Calculations on As_Si in rhombohedral SrNiSi2 (R-3m) (1 in 16) with PET-OMat-S (machine-learned potential) yield a substitution energy of -0.07 eV. With DFT-LDA, we obtain for Te_As (site 4 of 4) in rhombohedral AlB3As4 (R3m) (1 in 16) (remark: doubtful: it includes the strain energy of another functional's geometry) a substitution energy of 1.77 eV. With DFT (PBEsol), we obtain for Mn_Ni in monoclinic Ni2Zr2Ge3 (P21/m) (1 in 8) a substitution energy of 0.67 eV. Calculations on Ru_Rh in tetragonal MgRh2Pt (P4/mmm) (1 in 16) with DFT (PBEsol) yield a substitution energy of 0.73 eV. With rMS-RPBEl, we obtain for Sn_Sb in tetragonal RaCdSbF (P4/nmm) (1 in 8) (remark: doubtful: it includes the strain energy of another functional's geometry) a substitution energy of 0.76 eV. With BEEF-vdW, we obtain for Cu_Bi (7-fold site) in triclinic BiNbO4 (P-1) (1 in 4) (remark: doubtful: it includes the strain energy of another functional's geometry) a substitution energy of 3.17 eV. Calculations on Cl substituting for C in rock-salt NbC (Fm-3m) (1 in 16) with DFT (PBEsol) yield a substitution energy of 1.42 eV. With r2SCAN meta-GGA, we obtain for Al_Hg in rhombohedral Cd2HgZnTe4 (R3m) (1 in 4) (remark: doubtful) a substitution energy of 0.07 eV. With BEEF-vdW, we obtain for Mn_Cr in cubic VCr4Al (F-43m) (1 in 16) a substitution energy of -0.32 eV. With HSE06 hybrid DFT, we obtain for Si substituting for Ge in CaGeP2O8 (C2/c) (1 in 4) a substitution energy of -3.09 eV. With r2SCAN meta-GGA, we obtain for In_V in alpha-TeVO4 (1 in 8) a substitution energy of 3.06 eV. With WC, we obtain for Ag_Hg in tetragonal MgHgSi2P4 (I-4) (1 in 5) (remark: doubtful: it includes the strain energy of another functional's geometry) a substitution energy of 1.22 eV.